Within PBE+D3(BJ), trigonal ordered W₀.₅Mo₀.₅SSe in P3m1, trigonal is found to have a lowest zone-center optical phonon frequency (negative if imaginary) of 30.61 cm-1, an ε∞ (isotropic average) of 13.08 and a long-wavelength index of refraction (isotropic average) of 3.617.